Zn$_4$S$_2$TeSe (#115), superlattice with a 1 + 1 repeat / SevenNet-l3i5 (machine-learned potential) / B$_0$: 59 GPa
HfZrGeSiS2 (P-4m2), 2 + 2 superlattice / PET-OMat-S (machine-learned potential) / B$_0$: 124 GPa
Al4SbAsBi2 (P-4m2), 1 + 1 superlattice / PBEsol / B$_0$: 52 GPa
Ta$_2$NbCrP$_4$ (#31), superlattice with a 2 + 2 repeat / PET-OMat-S (machine-learned potential) / B$_0$: 181 GPa
SnSiO$_4$ (#216) / rigid-ion Morse (force field) / B$_0$: 97 GPa
Ti2MoWCN (Imm2), 1 + 1 superlattice / PET-OMAD-S (machine-learned potential) / B$_0$: 209 GPa
MnFeCo$_2$Pd$_2$Ni$_2$ (#47), superlattice with a 1 + 1 repeat / SevenNet-l3i5 (machine-learned potential) / B$_0$: 163 GPa
In$_6$N$_2$P$_2$SbAs (#156), superlattice with a 1 + 1 repeat / PET-OMat-S (machine-learned potential) / B$_0$: 58 GPa
NiAuMgZn (P4/mmm), 1 + 1 superlattice / MACE-MPA-0 (machine-learned potential) / B$_0$: 87 GPa
Cd$_3$HgS$_2$Te$_2$ (#156) / Stillinger-Weber (force field) / B$_0$: 48 GPa
zincblende gallium(III) arsenide / r2SCAN / B$_0$: 72 GPa; vs observed: bulk modulus 75.4 GPa (single crystal, 298 K, from single-crystal elastic constants)
Ge4S2TeSe (Pm), 1 + 1 superlattice / PET-MAD-S 1.6 (machine-learned potential) (remark: doubtful: it relaxed to a cell whose proportions differ from the given one's by over 8%) / B$_0$: 26 GPa
Ta2W2GeSi7 (Imm2), 1 + 1 superlattice / SevenNet-l3i5 (machine-learned potential) / B$_0$: 200 GPa
KSnSb (P63mc) / PBEsol / B$_0$: 23 GPa
MnFeCo$_6$ (#25), superlattice with a 1 + 1 repeat / MEAM (force field) / B$_0$: 197 GPa
Pb$_4$C$_2$SiGe (#6), superlattice with a 1 + 1 repeat / PET-MAD-S 1.6 (machine-learned potential) / B$_0$: 55 GPa